Relaxed structures from a DFT study of the reaction OH* + tBuOH → OtBu* + H2O (surface group's replacement) on hydroxylated bixbyite In2O3(111), with 3.4 bridging OH per nm²

They can include metastable forms and reference structures, such as a clean host or a free molecule. Learned potentials proposed many of the starting structures, and made any amorphous part.

A slab (C4H20In48O78), relaxed in r2SCAN+rVV10 with the first 49 atoms held:
150
Lattice="14.3236 0 0 -7.1618 12.4046 0 0 0 27.5" pbc="T T F"
H 4.276 0.312 6.001
H 11.913 3.546 6
H 5.291 8.563 6
H 0.086 6.326 6.257
H -1.729 9.163 6.256
H 1.632 9.319 6.257
O 4.125 0.157 6.938
O 12.12 3.493 6.937
O 5.232 8.755 6.94
O -0.043 6.332 7.211
O 1.694 9.202 7.21
O -1.659 9.272 7.21
O 3.449 5.996 7.621
O -3.697 6.417 7.621
O 0.241 12.394 7.621
O 8.838 3.029 7.812
O 5.363 3.233 7.812
O 7.277 6.14 7.812
O 10.528 0.131 7.859
O 2.008 3.218 7.858
O 8.942 9.053 7.859
In -1.904 5.331 8.169
In 3.492 8.091 8.17
In -1.595 11.385 8.169
In 3.666 1.933 8.328
In 7.031 1.986 8.265
In 10.812 2.209 8.328
In 9.084 5.096 8.264
In 5.364 5.319 8.264
In 7 8.26 8.328
In -0.003 8.269 8.389
In 1.7 5.216 8.525
In -3.497 8.32 8.525
In 1.79 11.269 8.525
In 0.347 2.245 8.673
In -5.394 10.978 8.673
In 5.04 11.583 8.672
O 1.87 0.644 8.817
O 12.826 1.298 8.816
O 6.782 10.46 8.818
O -0.257 4.351 9.133
O 3.517 10.007 9.134
O -3.268 10.448 9.133
O 5.279 0.783 9.196
O 11.002 4.181 9.196
O 5.197 7.437 9.195
O -1.653 7.294 9.305
O 1.667 7.327 9.305
O -0.021 10.185 9.306
O 7.314 2.244 10.329
O 5.449 4.946 10.327
O 8.718 5.209 10.328
O 10.551 1.842 10.524
O 3.479 2.343 10.523
O 7.448 8.215 10.525
O 1.941 4.882 10.689
O -3.908 8.278 10.689
O 1.958 11.644 10.693
O 0.29 2.02 10.847
O -5.56 11.139 10.847
O 5.261 11.646 10.848
In 2.057 0.872 11.166
In 5.415 1.283 11.205
In 12.535 1.345 11.168
In 10.501 4.048 11.206
In 5.562 7.07 11.205
In 6.886 10.183 11.166
In 0 4.138 11.313
In -3.582 10.331 11.312
In 3.573 10.339 11.316
In 7.16 4.133 11.367
In 8.761 1.199 11.465
In 3.818 4.217 11.46
In 1.785 6.925 11.454
In 8.902 6.985 11.462
In -2.059 7.391 11.455
In 0.266 10.487 11.458
O -0.292 6.251 11.774
O 1.892 9.025 11.774
O -1.606 9.529 11.772
O -1.934 3.386 11.947
O 5.19 9.037 11.946
O -3.265 12.383 11.946
O 6.875 0.049 12.134
O 10.842 5.929 12.131
O 3.762 6.425 12.131
O 5.595 3.042 12.371
O 8.888 3.328 12.378
O 6.993 6.032 12.376
O 12.644 0.939 13.311
O 1.65 0.98 13.309
O 7.185 10.479 13.307
O 9.136 0.846 13.467
O 0.267 3.945 13.489
O 3.325 4.072 13.462
O 9.022 7.482 13.464
O -3.883 10.196 13.487
O 3.608 10.662 13.501
O 1.49 6.976 13.807
O -1.865 7.62 13.806
O 0.364 10.199 13.806
In -0.348 6.029 13.954
In 2.106 9.082 13.951
In -1.771 9.685 13.951
In -1.693 3.051 14.109
In 5.364 9.408 14.107
In -3.676 12.342 14.108
In 7.16 12.402 14.2
In 7.322 0.015 14.322
In 3.499 6.052 14.326
In 10.652 6.343 14.327
In 5.23 3.169 14.444
In 7.283 6.283 14.449
In 10.833 0.176 14.476
In 1.893 2.931 14.464
In 8.964 2.947 14.453
In 8.751 9.294 14.462
O -2.005 5.053 14.776
O 3.786 8.139 14.776
O -1.789 11.608 14.777
O 7.045 2.132 14.88
O 8.96 5.046 14.894
O 5.467 5.237 14.892
O 3.676 1.836 15.04
O 10.895 2.268 15.045
O 6.913 8.297 15.042
O 0.027 1.937 15.399
O -5.499 11.407 15.399
O 5.478 11.454 15.396
O 2.176 4.777 15.701
O -4.11 8.127 15.7
O 1.882 12.017 15.721
H 5.571 11.346 16.348
H -0.117 1.946 16.352
H -5.422 11.526 16.351
H 2.383 4.728 16.639
H -4.253 7.973 16.638
H 0.797 9.743 16.573
H 2.572 9.654 16.759
H -0.435 11.871 17.047
C 1.721 11.627 17.08
C 1.653 10.1 17.157
H 7.62 0.925 17.504
H 3.828 11.647 17.552
C 0.428 12.244 17.611
H 10.186 0.816 17.733
C 2.912 12.145 17.883
H 1.528 9.745 18.183
H 0.271 11.995 18.663
H 2.794 11.946 18.95

A slab (C4H20In48O78), relaxed in r2SCAN+rVV10 with the first 49 atoms held:
150
Lattice="14.3236 0 0 -7.1618 12.4046 0 0 0 27.5" pbc="T T F"
H 4.276 0.312 6.001
H 11.913 3.546 6
H 5.291 8.563 6
H 0.086 6.326 6.257
H -1.729 9.163 6.256
H 1.632 9.319 6.257
O 4.125 0.157 6.938
O 12.12 3.493 6.937
O 5.232 8.755 6.94
O -0.043 6.332 7.211
O 1.694 9.202 7.21
O -1.659 9.272 7.21
O 3.449 5.996 7.622
O -3.696 6.416 7.621
O 0.241 12.394 7.621
O 8.838 3.029 7.812
O 5.363 3.233 7.812
O 7.277 6.14 7.812
O 10.528 0.13 7.859
O 2.008 3.218 7.858
O 8.942 9.052 7.859
In -1.904 5.331 8.169
In 3.492 8.091 8.17
In -1.595 11.385 8.169
In 3.666 1.933 8.328
In 7.031 1.986 8.265
In 10.812 2.209 8.328
In 9.084 5.096 8.264
In 5.364 5.319 8.264
In 7 8.26 8.328
In -0.003 8.269 8.389
In 1.7 5.216 8.525
In -3.497 8.32 8.525
In 1.79 11.269 8.525
In 0.347 2.245 8.673
In -5.394 10.978 8.673
In 5.04 11.583 8.672
O 1.87 0.644 8.817
O 12.826 1.298 8.816
O 6.782 10.46 8.818
O -0.257 4.351 9.133
O 3.517 10.007 9.134
O -3.268 10.448 9.133
O 5.279 0.783 9.196
O 11.002 4.181 9.196
O 5.198 7.437 9.195
O -1.653 7.294 9.305
O 1.667 7.327 9.305
O -0.021 10.185 9.306
O 7.314 2.244 10.329
O 5.448 4.946 10.328
O 8.718 5.209 10.328
O 10.551 1.842 10.525
O 3.478 2.344 10.524
O 7.448 8.215 10.525
O 1.941 4.883 10.69
O -3.908 8.278 10.69
O 1.957 11.645 10.691
O 0.29 2.021 10.847
O -5.559 11.139 10.846
O 5.262 11.647 10.847
In 2.057 0.873 11.166
In 5.415 1.283 11.205
In 12.535 1.345 11.168
In 10.501 4.048 11.206
In 5.562 7.07 11.205
In 6.887 10.183 11.166
In 0 4.138 11.313
In -3.582 10.332 11.312
In 3.574 10.338 11.312
In 7.16 4.133 11.367
In 8.761 1.198 11.465
In 3.817 4.218 11.462
In 1.785 6.927 11.455
In 8.902 6.986 11.462
In -2.059 7.391 11.455
In 0.265 10.486 11.455
O -0.293 6.251 11.775
O 1.892 9.026 11.774
O -1.607 9.529 11.773
O -1.934 3.386 11.947
O 5.192 9.037 11.946
O -3.264 12.384 11.946
O 6.875 0.048 12.132
O 10.841 5.929 12.132
O 3.763 6.427 12.134
O 5.594 3.043 12.372
O 8.887 3.326 12.378
O 6.994 6.032 12.376
O 12.646 0.941 13.312
O 1.651 0.98 13.31
O 7.187 10.48 13.306
O 9.134 0.845 13.468
O 0.266 3.945 13.49
O 3.324 4.075 13.464
O 9.023 7.483 13.465
O -3.882 10.199 13.488
O 3.609 10.664 13.488
O 1.488 6.983 13.807
O -1.865 7.62 13.806
O 0.36 10.2 13.8
In -0.348 6.031 13.955
In 2.106 9.093 13.952
In -1.773 9.685 13.955
In -1.695 3.052 14.11
In 5.362 9.411 14.106
In -3.674 12.344 14.108
In -7.162 12.402 14.204
In 7.327 0.003 14.319
In 3.496 6.057 14.329
In 10.651 6.343 14.328
In 5.229 3.17 14.445
In 7.283 6.285 14.449
In 10.836 0.173 14.47
In 1.892 2.932 14.463
In 8.961 2.948 14.453
In 8.75 9.295 14.461
O -2.005 5.053 14.776
O 3.779 8.149 14.786
O -1.788 11.611 14.779
O 7.043 2.123 14.88
O 8.958 5.045 14.894
O 5.465 5.239 14.891
O 3.675 1.838 15.04
O 10.893 2.266 15.048
O 6.91 8.298 15.038
O 0.03 1.938 15.401
O -5.498 11.406 15.4
O 5.479 11.452 15.386
O 2.175 4.784 15.699
O -4.111 8.127 15.697
O 1.91 11.92 15.704
H 5.523 11.323 16.339
H -0.109 1.945 16.354
H -5.428 11.522 16.353
H 2.363 4.747 16.641
H -4.231 7.986 16.64
H -0.298 11.135 16.939
H 0.898 9.824 16.979
C 1.757 11.806 17.116
H 3.371 10.367 17.231
H 7.644 1.147 17.259
C 0.64 10.803 17.396
H 9.369 1.482 17.47
H 3.851 12.057 17.565
C 8.57 0.77 17.7
C 3.07 11.303 17.712
H 0.47 10.685 18.469
H 8.448 0.725 18.785
H 2.978 11.128 18.786

A slab (C4H20In48O78), relaxed in r2SCAN+rVV10 with the first 49 atoms held:
150
Lattice="14.3236 0 0 -7.1618 12.4046 0 0 0 27.5" pbc="T T F"
H 4.276 0.312 6.001
H 11.913 3.546 6
H 5.291 8.563 6
H 0.086 6.326 6.257
H -1.729 9.163 6.256
H 1.632 9.319 6.257
O 4.125 0.157 6.938
O 12.12 3.493 6.937
O 5.232 8.755 6.94
O -0.043 6.332 7.211
O 1.694 9.202 7.21
O -1.659 9.272 7.21
O 3.449 5.996 7.622
O -3.696 6.416 7.621
O 0.241 12.394 7.621
O 8.838 3.029 7.812
O 5.363 3.233 7.812
O 7.277 6.14 7.812
O 10.528 0.13 7.859
O 2.008 3.218 7.858
O 8.942 9.052 7.859
In -1.904 5.331 8.169
In 3.492 8.091 8.17
In -1.595 11.385 8.169
In 3.666 1.933 8.328
In 7.031 1.986 8.265
In 10.812 2.209 8.328
In 9.084 5.096 8.264
In 5.364 5.319 8.264
In 7 8.26 8.328
In -0.003 8.269 8.389
In 1.7 5.216 8.525
In -3.497 8.32 8.525
In 1.79 11.269 8.525
In 0.347 2.245 8.673
In -5.394 10.978 8.673
In 5.04 11.583 8.672
O 1.87 0.644 8.817
O 12.826 1.298 8.816
O 6.782 10.46 8.818
O -0.257 4.351 9.133
O 3.517 10.007 9.134
O -3.268 10.448 9.133
O 5.279 0.783 9.196
O 11.002 4.181 9.196
O 5.198 7.437 9.195
O -1.653 7.294 9.305
O 1.667 7.327 9.305
O -0.021 10.185 9.306
O 7.314 2.245 10.329
O 5.448 4.946 10.328
O 8.718 5.208 10.328
O 10.55 1.842 10.526
O 3.479 2.344 10.524
O 7.448 8.215 10.525
O 1.941 4.883 10.69
O -3.909 8.277 10.689
O 1.957 11.645 10.692
O 0.291 2.021 10.847
O -5.559 11.14 10.847
O 5.263 11.646 10.847
In 2.057 0.873 11.167
In 5.414 1.284 11.205
In 12.535 1.345 11.168
In 10.501 4.047 11.206
In 5.563 7.069 11.205
In 6.887 10.183 11.166
In 0 4.138 11.313
In -3.582 10.331 11.312
In 3.575 10.337 11.311
In 7.16 4.132 11.367
In 8.761 1.198 11.467
In 3.818 4.218 11.463
In 1.786 6.926 11.455
In 8.902 6.985 11.462
In -2.06 7.39 11.454
In 0.265 10.486 11.456
O -0.293 6.25 11.775
O 1.895 9.024 11.771
O -1.609 9.528 11.77
O -1.934 3.386 11.947
O 5.193 9.036 11.947
O -3.264 12.383 11.948
O 6.874 0.05 12.132
O 10.84 5.929 12.132
O 3.763 6.426 12.135
O 5.594 3.044 12.373
O 8.887 3.325 12.379
O 6.994 6.031 12.376
O 12.646 0.942 13.31
O 1.652 0.98 13.31
O 7.186 10.48 13.307
O 9.133 0.844 13.472
O 0.266 3.945 13.49
O 3.324 4.075 13.465
O 9.022 7.482 13.465
O -3.882 10.197 13.488
O 3.611 10.663 13.488
O 1.488 6.983 13.808
O -1.866 7.618 13.805
O 0.358 10.199 13.785
In 2.105 9.095 13.949
In -0.348 6.029 13.955
In -1.773 9.683 13.951
In -1.695 3.05 14.11
In 5.362 9.411 14.106
In -3.673 12.342 14.109
In -7.162 12.403 14.202
In 7.322 0.006 14.317
In 3.495 6.058 14.33
In 10.651 6.342 14.327
In 5.23 3.17 14.446
In 7.282 6.285 14.449
In 10.835 0.171 14.471
In 1.893 2.932 14.464
In 8.962 2.946 14.455
In 8.75 9.295 14.462
O -2.006 5.051 14.776
O 3.777 8.151 14.787
O -1.787 11.606 14.783
O 7.044 2.123 14.882
O 8.958 5.045 14.894
O 5.465 5.24 14.893
O 3.676 1.837 15.041
O 10.893 2.262 15.049
O 6.91 8.298 15.039
O 0.03 1.939 15.401
O -5.496 11.406 15.399
O 5.478 11.459 15.387
O 2.174 4.783 15.701
O -4.11 8.128 15.698
O 1.898 11.91 15.697
H 5.521 11.34 16.342
H -0.109 1.946 16.354
H -5.424 11.523 16.352
H 2.373 4.741 16.641
H -4.241 7.981 16.64
H 1.166 9.574 16.763
H -0.203 10.71 16.781
C 1.731 11.642 17.085
H 3.5 10.402 17.15
C 0.759 10.471 17.243
H 7.385 0.775 17.329
H 9.037 1.316 17.648
H 3.773 12.116 17.59
C 3.087 11.267 17.678
C 8.34 0.484 17.774
H 0.584 10.238 18.296
H 3.002 11.014 18.737
H 8.188 0.315 18.843

A slab (C4H20In48O78), relaxed in r2SCAN+rVV10 with the first 49 atoms held:
150
Lattice="14.3236 0 0 -7.1618 12.4046 0 0 0 27.5" pbc="T T F"
H 4.276 0.312 6.001
H 11.913 3.546 6
H 5.291 8.563 6
H 0.086 6.326 6.257
H -1.729 9.163 6.256
H 1.632 9.319 6.257
O 4.125 0.157 6.938
O 12.12 3.493 6.937
O 5.232 8.755 6.94
O -0.043 6.332 7.211
O 1.694 9.202 7.21
O -1.659 9.272 7.21
O 3.449 5.996 7.622
O -3.696 6.416 7.621
O 0.241 12.394 7.621
O 8.838 3.029 7.812
O 5.363 3.233 7.812
O 7.277 6.14 7.812
O 10.528 0.13 7.859
O 2.008 3.218 7.858
O 8.942 9.052 7.859
In -1.904 5.331 8.169
In 3.492 8.091 8.17
In -1.595 11.385 8.169
In 3.666 1.933 8.328
In 7.031 1.986 8.265
In 10.812 2.209 8.328
In 9.084 5.096 8.264
In 5.364 5.319 8.264
In 7 8.26 8.328
In -0.003 8.269 8.389
In 1.7 5.216 8.525
In -3.497 8.32 8.525
In 1.79 11.269 8.525
In 0.347 2.245 8.673
In -5.394 10.978 8.673
In 5.04 11.583 8.672
O 1.87 0.644 8.817
O 12.826 1.298 8.816
O 6.782 10.46 8.818
O -0.257 4.351 9.133
O 3.517 10.007 9.134
O -3.268 10.448 9.133
O 5.279 0.783 9.196
O 11.002 4.181 9.196
O 5.198 7.437 9.195
O -1.653 7.294 9.305
O 1.667 7.327 9.305
O -0.021 10.185 9.306
O 7.314 2.244 10.329
O 5.448 4.946 10.328
O 8.718 5.208 10.328
O 10.55 1.842 10.526
O 3.479 2.344 10.524
O 7.448 8.215 10.524
O 1.941 4.883 10.69
O -3.909 8.277 10.689
O 1.957 11.645 10.692
O 0.291 2.021 10.847
O -5.559 11.14 10.847
O 5.263 11.647 10.847
In 2.057 0.873 11.167
In 5.415 1.284 11.205
In 12.535 1.345 11.168
In 10.5 4.047 11.206
In 5.562 7.07 11.205
In 6.887 10.183 11.166
In 0 4.138 11.313
In -3.582 10.331 11.311
In 3.575 10.337 11.311
In 7.16 4.132 11.367
In 8.761 1.198 11.468
In 3.817 4.218 11.463
In 1.785 6.927 11.455
In 8.902 6.985 11.462
In -2.06 7.39 11.454
In 0.265 10.486 11.455
O -0.293 6.251 11.775
O 1.895 9.026 11.772
O -1.609 9.528 11.771
O -1.935 3.386 11.948
O 5.193 9.036 11.946
O -3.264 12.383 11.948
O 6.875 0.05 12.132
O 10.84 5.929 12.132
O 3.763 6.427 12.135
O 5.595 3.043 12.373
O 8.887 3.324 12.379
O 6.993 6.031 12.376
O 12.646 0.942 13.311
O 1.652 0.981 13.31
O 7.187 10.481 13.307
O 9.133 0.844 13.474
O 0.266 3.945 13.49
O 3.324 4.075 13.466
O 9.021 7.484 13.464
O -3.882 10.198 13.488
O 3.612 10.664 13.486
O 1.488 6.984 13.807
O -1.866 7.618 13.806
O 0.357 10.198 13.787
In 2.105 9.097 13.95
In -0.347 6.03 13.955
In -1.774 9.683 13.952
In -1.696 3.051 14.11
In 5.362 9.412 14.106
In -3.674 12.343 14.109
In 0 -0.001 14.202
In 7.324 0.003 14.318
In 3.496 6.059 14.33
In 10.651 6.344 14.326
In 5.23 3.17 14.447
In 7.282 6.286 14.448
In 10.836 0.17 14.47
In 1.893 2.933 14.464
In 8.961 2.947 14.455
In 8.75 9.296 14.462
O -2.006 5.052 14.776
O 3.777 8.152 14.787
O -1.788 11.607 14.783
O 7.044 2.122 14.883
O 8.957 5.047 14.89
O 5.465 5.241 14.892
O 3.676 1.838 15.041
O 10.892 2.262 15.05
O 6.909 8.299 15.041
O 0.03 1.939 15.401
O -5.496 11.408 15.399
O 5.479 11.458 15.387
O 2.174 4.786 15.7
O -4.111 8.128 15.698
O 1.902 11.893 15.694
H 5.524 11.335 16.341
H -0.108 1.944 16.354
H -5.423 11.525 16.352
H 2.361 4.751 16.642
H -4.243 7.98 16.639
H 1.091 9.597 16.788
H -0.233 10.784 16.81
H 3.474 10.35 17.139
C 1.739 11.644 17.086
H 7.454 0.834 17.331
C 0.725 10.513 17.264
H 9.129 1.315 17.626
H 3.797 12.054 17.581
C 3.086 11.225 17.671
C 8.403 0.512 17.77
H 0.553 10.297 18.321
H 2.999 10.975 18.73
H 8.257 0.362 18.842
